First-principles data

| Crystal | Case | Theory | Remark | Result |
|---|---|---|---|---|
| a 4-atom Ta cluster on bare α-Al2O3(0001) | lowest flat-lying form | r²SCAN+rVV10 | the flat form isn't level | shortest Ta-Ta bond length in the cluster 2.53 Å; shortest distance to a surface O atom 2.11 Å; net atomic charge summed over the cluster, Bader method 1.24 e; μ_spin(cluster), Hirshfeld 0.6 μB; adhesion energy of the cluster to the support, without cluster relaxation energy (positive = attractive) 9.10 eV |
| Ta_3 on bare Ge(100)-p(2×2) featuring buckled surface dimers, no passivation | lowest form found, including any reaction with the surface | r²SCAN+rVV10 | may include a change of the surface itself; an atom lies within the surface; it reacts with the surface, and a lower structure may well be missing | shortest Ta-Ta bond length in the cluster 2.63 Å; shortest distance to a surface Ge atom 2.57 Å; net atomic charge summed over the cluster, Bader method 2.73 e; μ_spin(cluster), Hirshfeld 0.0 μB; adhesion energy of the cluster to the support, without cluster relaxation energy (positive = attractive) 16.22 eV |
| Ta2 on θ-TaN(0001) terminated by a full NH layer in place of the next N | lowest form found, including any reaction with the surface | GGA-PBEsol | it reacts with the surface, and a lower structure may well be missing; an idealized termination | shortest Ta-Ta bond length in the cluster 3.04 Å; shortest distance to a surface H atom 1.82 Å; net atomic charge summed over the cluster, Bader method 4.14 e; μ_spin(cluster), Hirshfeld 0.0 μB; adhesion energy of the cluster to the support, without cluster relaxation energy (positive = attractive) 15.87 eV |
| Ta_5 cluster on α-cristobalite SiO2(101) functionalized with F at 4.9 per nm² | lowest heaped or upright form | r²SCAN+rVV10 | the program warned about an electronic state | shortest Ta-Ta bond length in the cluster 2.49 Å; shortest distance to a surface O atom 2.21 Å; net atomic charge summed over the cluster, Bader method 1.29 e; μ_spin(cluster), Hirshfeld 1.0 μB; adhesion energy of the cluster to the support, without cluster relaxation energy (positive = attractive) 2.54 eV |